Simulation summary

crystal, symmetry, theory, volume [Å³ per atom]
trigonal Ni2RuTiSi5, "P3m1, No. 156", PBEsol, 14.0